[rev-vdW-DF2] Q³ α-cristobalite SiO₂(101) surface (4.9 SiOH nm⁻²), band of the bend of OH bonded to Hf and Si (one mode per cell) at the reacting site before the step O-HfI3* + H2S → O-HfI2(SH)* + HI (earlier: HfI4 binds at O-H and loses I as HI), lateral cell size 1.6 nm² (remark: such values missed their lab check in r2SCAN+rVV10): harmonic vibrational wavenumber ν̃ = 1130 cm^-1
[DFT-PBEsol] HfO₂(-111) (monoclinic, hydroxylated, terminal OH 2.3/nm², bridging OH 2.3/nm²), band of the symmetric Mo-F stretch of F bonded to Mo (one mode per cell) at the reacting site before the step O-MoF5* + H2O → O-MoF4(OH)* + HF (earlier: MoF6 binds at O-H and loses F as HF), lateral cell size 1.3 nm² (remark: such values missed their lab check in r2SCAN+rVV10; other bonds also changed, which the equation doesn't show): harmonic vibrational wavenumber ν̃ = 686 cm^-1
[r²SCAN+rVV10] Si₃N₄ (amorphous, surface NH₂: 4.3 nm⁻², surface NH: 4.3 nm⁻²), band of the Si-N stretch of NH2 bonded to Si (mixed with the wag of NH2 bonded to Si; the lower in wavenumber of 2 such; one mode per cell) at the reacting site before the step N-H* + SiMe3(NMe2) → N-SiMe3* + HNMe2, lateral cell size 1.2 nm² (remark: such values missed their lab check in r2SCAN+rVV10; one small patch, and a learned potential made the glass): harmonic vibrational wavenumber ν̃ = 772 cm^-1
[r²SCAN+rVV10] H-passivated Si(100)-2×1 surface made up of H–Si–Si–H dimers, band of the C-H stretch of CH bonded to two C and Si (one mode per cell) at the reacting site after the step Si-H* + CoCp2 → Si-C5H5* + CoH(C5H5), lateral cell size 1.2 nm² (remark: the product may have lower forms): harmonic vibrational wavenumber ν̃ = 3042 cm^-1, anharmonic frequency (Morse estimate) = 2912 cm^-1, harmonic band position after H → D exchange = 2238 cm^-1